HSE gives ErTaO4 (C2/c) (remark: 4f levels left out) a calculated least direct gap of 5.91 eV. r²SCAN+rVV10 predicts that α-beryllium hydride (Ibam) (spin-paired calculation) has a calculated least direct gap of 5.91 eV.